Crystal  Space group  System  Method  Remark  Result
BHCl* → BH* + Cl* on Cu(111)  -  -  r2SCAN+rVV10//rev-vdW-DF2  not checked against measurements  surface reaction energy ΔE, each adsorbate in its own cell -0.12 eV
gas-phase dissociation SiCl3(Me-amd)⁺ → SiCl2(Me-amd)⁺ + Cl  -  Me-amd: N,N'-dimethylacetamidinato  ωB97M-V//ωB97X-D3(BJ)  not checked against measurements  E_diss at 0 K 0.97 eV
CH3NH* → CH3* + NH* step on the ScSi(010) slab with Sc and Si in its terminating layer (bulk axis order c < a < b)  -  -  harmonic transition-state theory on r2SCAN+rVV10//rev-vdW-DF2  the same calculation in rev-vdW-DF2 missed its lab check on barriers; the program warned about an electronic state  log10 k_b (s⁻¹ per site, unit coverages) at 300 °C -4.2
a-InGaZnO (In:Ga:Zn = 2:1:2)  -  O atom (bonded to 2 In and 1 Ga; to 3 In and 1 Ga without the defect; 3.55 Å from the defect) at interstitial H (charge +1; as a hydroxyl; nearest metals Ga at 2.3 Å, Zn at 2.5 Å, In at 2.5 Å, Ga at 2.6 Å and Zn at 2.9 Å)  LAK on r2SCAN geometries  such values missed their lab check; a learned potential made the glass  electric quadrupole coupling constant C_Q of the O-17 nucleus -4.27 MHz
amorphous HfO2 surface with an OH density of 6.7 nm⁻²  -  reaction Hf(NEtMe)4 → HfC12H32N4(H)* (in which the surface's O-H bond parts, with what it took from the surface in brackets; Hf(NEtMe)4 = tetrakis(ethylmethylamido)hafnium) at a full inhibitor layer of acetylacetone (enol) (bound by Hacac + OH* → C5H7O2* + H2O; 3.3 per nm²), lateral cell area: 1.19 nm²  rev-vdW-DF2//r2SCAN+rVV10  not checked against measurements; a product has no bond to the surface, and might desorb; one patch of a glass that a learned potential made  E(adsorbed products) − E(separated reactants) 0.72 eV
indium gallium oxide (amorphous, 1 In per 2 Ga)  -  O atom (bonded to 1 In and 2 Ga; 3.78 Å from the defect) at interstitial H (charge -1; as a hydroxyl; nearest metals Ga at 2.5 Å, In at 2.6 Å, Ga at 2.6 Å, In at 2.8 Å and Ga at 2.9 Å)  r2SCAN meta-GGA  not checked against measurements; a learned potential made the glass; metals trap two of the electrons, and in HSE06 such forms are almost never as stable as charge +1; includes a lasting rearrangement of the glass; without the cell's charged background, about 0.2 eV higher per unit of positive charge; with the core hole its sign may differ  initial-state O 1s core-level shift (CLS) from the mean O binding energy in the defect-free film 0.23 eV; initial-state O 1s core-level binding energy shift relative to the same atom in the defect-free structure -0.20 eV
neutral As atom interacting with a neutral Te atom in vacuum  -  unrestricted formalism, lowest electronic state obtained  scalar-relativistic r2SCAN  -  net number of unpaired electrons at 0.3 Å 1; net number of unpaired electrons at 0.35 Å 1; net number of unpaired electrons at 0.45 Å 5; net number of unpaired electrons at 0.5 Å 3; net number of unpaired electrons at 0.6 Å 3; net number of unpaired electrons at 0.7 Å 3
β-Si3N4(0001) with 6.0 NH2 and 6.0 NH per nm²  -  etch step (*N)2(*NH)Si(OH) + H2O(g) → (*N)2Si(OH)2···*NH2 (H2O adding across the Si-N back bond (to *NH)), 1.50 nm² cell  HSE06-D3(BJ)//r2SCAN+rVV10  r2SCAN+rVV10 missed its lab check on barriers  activation energy from the adsorbed state 2.09 eV; relative TS energy (separated reactants = 0) 1.56 eV; ΔE‡_rev 0.49 eV
the gas-phase reaction W(NtBu)2(OMe)2 → W(NtBu)2(OMe) + OMe  -  -  a collision-limit estimate on ωB97M-V//PBE0-D3(BJ)  not checked against measurements  log10(k∞,max/s⁻¹) at 200 °C -25.2; log10(k∞,max/s⁻¹) at 300 °C -17.3; log10(k∞,max/s⁻¹) at 400 °C -11.8
the gas-phase protolysis TiCl4 + N2H4 → Ti(NH2NH)Cl3 + HCl  -  -  transition-state theory with Eckart tunneling on r2SCAN-D4//ωB97X-D3(BJ)  the same calculation in ωB97M-V missed its lab check on rates  log₁₀ of the second-order rate constant (cm³ molecule⁻¹ s⁻¹) in the infinite-pressure limit at 100 °C -14.2; log₁₀ of the second-order rate constant (cm³ molecule⁻¹ s⁻¹) in the infinite-pressure limit at 200 °C -14.2; log₁₀ of the second-order rate constant (cm³ molecule⁻¹ s⁻¹) in the infinite-pressure limit at 300 °C -14.2; log₁₀ of the second-order rate constant (cm³ molecule⁻¹ s⁻¹) in the infinite-pressure limit at 400 °C -14.1
Mo(110), with half a layer of O in threefold hollows (2×1)  -  one impact of a neutral 25 eV Ar atom, incident along the normal, aimed at a point 0.1 Å from the highest Mo atom, on a line that passes 1.77 Å from O 1.1 Å above the top and 1.78 Å from O 1.1 Å above the top, slab at 0 K, depths below the host's highest atom, negative above it  r2SCAN molecular dynamics  one trajectory, not a mean  slab KE at t = 41.1 fs 12.76 eV; slab KE at t = 51.9 fs 8.78 eV; slab KE at t = 62.2 fs 7.16 eV; slab KE at t = 72.6 fs 8.33 eV; slab KE at t = 93.2 fs 5.37 eV; slab KE at t = 103.5 fs 5.29 eV
gaseous SiMe⁻  -  triplet, anion of: methylsilicon  r2SCAN-D4//ωB97X-D3(BJ)  the singlet is spin-contaminated, so the true gap is probably about twice this  relative electronic energy of the singlet (triplet = 0) 0.17 eV
pristine W(100)  -  one impact of a neutral 15 eV He atom, incident along the normal, on a line that passes 0.42 Å from W at the top and 1.76 Å from W 1.5 Å below the top, slab at 0 K  r2SCAN molecular dynamics  not checked against measurements; one trajectory, not a mean  final count N_broken of broken slab bonds 0.00
5-fold site on the ScF3(100) surface  -  reaction Sc(CH3)* + F* + Al(CH3)3(g) → Sc(CH3)2* + AlF(CH3)2(g) at a top Sc atom (originally bonded to 5 F), lateral cell area of 1.62 nm²  r2SCAN+rVV10  not checked against measurements; a state may be metastable  reaction energy for uptake of the ligand 1.26 eV
the gas-phase dissociative ionization e⁻ + NiHBr → NiBr⁺ + H + 2 e⁻  -  -  B2GP-PLYP-D3(BJ)//ωB97X-D3(BJ)  not checked against measurements; a ground state's spin is unsure  0 K thermochemical threshold energy 11.34 eV
O_i in amorphous InGaZnO4  -  at a site where it rests at charge 0 as a peroxide ion, with O bonded to Ga at 2.05 Å, and O bonded to In at 2.15 Å, In at 2.21 Å, In at 2.65 Å, Fermi level at the conduction band minimum, against ½O2  HSE06 hybrid DFT  a learned potential made the glass; not checked against measurements, and a related check on crystals missed; a single hole may be bound too weakly; one site in one model  formation energy of the defect in the -1 charge state 0.61 eV
reaction Ni(dmap)2* → Ni(dmap)* + dmap* on Si-terminated NiSi2(111)  -  dmap: 1-dimethylamino-2-propoxide  harmonic transition-state theory on r2SCAN+rVV10//rev-vdW-DF2  the same calculation in rev-vdW-DF2 missed its lab check on barriers  log10 of the rate constant of the forward reaction in s⁻¹ at 200 °C 8.3; log10 of the rate constant of the forward reaction in s⁻¹ at 300 °C 9.1; log10 of the rate constant of the forward reaction in s⁻¹ at 400 °C 9.7; log10 k_b (s⁻¹ per site, unit coverages) at 300 °C -22.2; log10 of the fraction of gas-phase collisions with the surface that lead to reaction at 300 °C 0.0
otherwise H-covered (000-1) surface of 4H-SiC  -  reaction SiHCl(g) → SiHCl* (addition to dangling bonds; the Si atom bridges the two sites) at two neighbouring top atoms (bare C and bare C), 0.98 nm² slab cell  r2SCAN+rVV10  the saddle may be that of another motion  TS bond distance Si-C, shorter of the two bonds formed in the reaction 1.85 Å; TS bond distance Si-C, longer of the two bonds formed in the reaction 3.48 Å; lower limit of the transition-state imaginary frequency 37 cm^-1
coincidence interface of Rh(111) with TiN(001)  -  near-coincidence 16:11 cell, rotated through 4.3°, TiN layer under 2.4% and -0.8% in-plane strain  r2SCAN meta-GGA  not checked against measurements; an idealized interface  work of cleaving inside the Rh, leaving its interfacial layer attached 3.82 J m⁻²
oxidative attack of aqueous HO2⁻ on the Si–Ge bond of the Si(GeH3)(OH)2–GeH3 cluster model of SiGe  -  3 additional explicit water molecules, 1 M etchant, stepwise oxidation  LC-ωPBE-D3(BJ)/SMD//B3LYP-D4  this method missed its lab check  Gibbs free energy of the reactant complex relative to the separated reactants at 25 °C -16.0 kJ mol⁻¹; activation free energy from the separated reactants to the first transition state (Si–O bond formation) at 25 °C 23.9 kJ mol⁻¹; Gibbs free energy change for forming the intermediate adduct from the separated reactants at 25 °C 10.7 kJ mol⁻¹; relative Gibbs energy of TS2 at 25 °C (forming Ge–O, breaking Si–Ge and O–O, transferring H, separated reactants = 0) 37.9 kJ mol⁻¹; ΔG of the product complex vs. separated reactants (25 °C) -466.3 kJ mol⁻¹
cubic OsAl  Pm-3m  aluminum atoms randomly occupying osmium lattice sites, defect-to-lattice-site ratio 6.1:100, corresponding to 12% of the osmium positions  r2SCAN on PBEsol geometries  -  approximate relative contribution of aluminum to the PDOS at E_F 1 %; approximate relative contribution of osmium to the PDOS at E_F 99 %
Cl-covered Si0.5Ge0.5(100)(2×1) (two Cl per dimer, one on each atom)  -  one impact of a neutral 25 eV Ar atom, normal impact, in-plane distance from the aim point 1.58 Å for Cl (height 1.9 Å) and 1.82 Å for Si (depth 2.5 Å), sample at 0 K, depths referenced to the topmost host atom, negative outward  r2SCAN molecular dynamics  the total energy wasn't well conserved; one trajectory, not a mean  potential energy change ΔV at 1.2 fs along the trajectory -0.02 eV; potential energy change ΔV at 7.1 fs along the trajectory 0.04 eV; potential energy change ΔV at 13 fs along the trajectory 0.64 eV; potential energy change ΔV at 19.1 fs along the trajectory 3.14 eV; potential energy change ΔV at 24.4 fs along the trajectory 6.20 eV; potential energy change ΔV at 25.8 fs along the trajectory 6.66 eV
wurtzite Al0.75Sc0.25N with 2.08% of the anions replaced by P  -  zero pressure, one Al36Sc12PN47 SQS  DFT (PBEsol)  -  clamped static relative permittivity perpendicular to the c axis 9.81; ε_33^S (static) 13.32
Al–Cl bond cleavage in Al(acac)Cl* giving Al(acac)* + Cl* on Al3Sc(111) with Al/Sc termination  -  acac: acetylacetonate  rev-vdW-DF2  this method missed its lab check; an earlier saddle may be higher  barrier height from the adsorbed reactant to the transition state 0.35 eV
neutral Ag atom interacting with a neutral Ta atom in vacuum  -  lowest-energy state found, with respect to the isolated atoms  scalar-relativistic Hartree-Fock  not checked against measurements  potential energy of interaction with the atoms 0.9 Å apart 401.9 eV; potential energy of interaction with the atoms 1 Å apart 246.0 eV
a-InGaZnO (In:Ga:Zn = 1:3:2)  -  O atom (bonded to 2 Ga and 1 Zn; 3.99 Å from the defect) at an O vacancy holding one H (charge +1; as H on metal; the missing O was bonded to 3 Ga; nearest metals Ga at 1.7 Å, Ga at 1.9 Å, Ga at 2.0 Å, Zn at 3.5 Å and Zn at 3.5 Å)  HSE06 on r2SCAN geometries  such values missed their lab check; a learned potential made the glass  electric quadrupole coupling constant C_Q of the O-17 nucleus 5.72 MHz
double S vacancy on adjacent sites of the same plane in free-standing monolayer 1T-SnS2  -  -  HSE06 hybrid DFT  the same atoms are lower as another defect; not checked against measurements  neutral-defect formation energy with μ_S from α-S 3.20 eV; defect formation energy in the neutral charge state, Sn-rich limit 1.84 eV; defect formation energy in the neutral charge state, S-rich limit 3.20 eV
C2/m β-Ga2O3 as a free-standing (-201) film of 6 cation layers  -  indices based on a 12.2 × 3.0 × 5.8 Å unit cell, 2×1 supercell, coverage of 1 NH3 per 45 Å² on each side  r2SCAN+rVV10  not checked against measurements; sensitive to the arrangement of H  mean bond distance of OH bridging 3 cations on the side with the lower vacuum level 2.07 Å; average net Bader charge of OH with 3 cation neighbors at the lower-vacuum-level surface -0.66 e
cubic Ti3AuH3  Pm-3n  after r2SCAN structural relaxation  LAK + Boltzmann transport with a constant mean free path  the same calculation in r2SCAN missed its lab check  single-band carrier concentration at 295 K from the absolute value of the mean R_H 1.70 ×10²² cm⁻³; carrier Hall mobility normalised to a mean free path of 1 nm at 295 K 2.08 cm² V⁻¹ s⁻¹
c-Si  -  Co substitutional (CoSi), best-case growth conditions for incorporation, μ_Co = -1.23 eV and μ_Si = 0 eV with the elemental standard states as zero  r2SCAN with HSE06 band edges  not checked against measurements  energy of formation for net charge +1 with the electron chemical potential at the VBM 2.87 eV; energy of formation for net charge 0 with the electron chemical potential at the VBM 3.21 eV; energy of formation for net charge -1 with the electron chemical potential at the VBM 4.16 eV; energy of formation for net charge -2 with the electron chemical potential at the VBM 5.50 eV; formation energy with the Fermi level at midgap 3.21 eV
LuRhIn  Pnma  r2SCAN structure, axes b < a < c  LAK  -  ballistic-limit conductance per cross-sectional area, current crossing the (001) plane 0.254 ×10¹⁵ S/m²; ballistic-limit conductance per cross-sectional area, current crossing the (100) plane 0.396 ×10¹⁵ S/m²; ballistic-limit conductance per cross-sectional area, current crossing the (010) plane 0.557 ×10¹⁵ S/m²; ballistic-limit conductance per cross-sectional area, current crossing the (110) plane 0.533 ×10¹⁵ S/m²; ballistic-limit conductance per cross-sectional area, current crossing the (101) plane 0.351 ×10¹⁵ S/m²; ballistic-limit conductance per cross-sectional area, current crossing the (011) plane 0.515 ×10¹⁵ S/m²
gas-phase dissociative ionization e⁻ + Ir(MeCp) → Ir⁺ + MeCp + 2 e⁻  -  -  CCSD(T)//ωB97X-D3(BJ)  not checked against measurements; a large triples correction; includes a large, rough spin-orbit shift; a ground state's spin is unsure  0 K thermochemical threshold energy 11.68 eV